First-principles data

| Crystal | System | Method | Remark | Result |
|---|---|---|---|---|
| Si substituting for Ni at the coincidence interface of Si-terminated NiSi2(111) with Ta-terminated WC-type TaN(0001) | one antisite atom per 0.88 nm², matched at 7:12 surface cells, rotated by 10.9°, TaN strained by -1% and -1% | DFT (r2SCAN) | this method missed its lab check; an idealized interface, with no sites tried inside the TaN; the host has moments that may be an artifact; the conductor would break within itself first | Rice-Wang change in the work of separation per antisite atom (negative if embrittling) (antisite atom on the TaN fracture surface) -0.44 eV; change in the work of separation per area (antisite atom on the TaN fracture surface) -0.08 J/m² |
| Si substituting for Mo at the coincidence interface of tetragonal MoSi2(110) with Ti-terminated TiN(111) | one antisite atom per 0.71 nm², matched at 4:9 surface cells, rotated by 0.1°, TiN strained by 0.9% and 0.6% | DFT (r2SCAN) | this method missed its lab check; an idealized interface, with no sites tried inside the TiN; the conductor would break within itself first | Rice-Wang change in the work of separation per antisite atom (negative if embrittling) (antisite atom on the TiN fracture surface) -0.61 eV; change in the work of separation per area (antisite atom on the TiN fracture surface) -0.14 J/m² |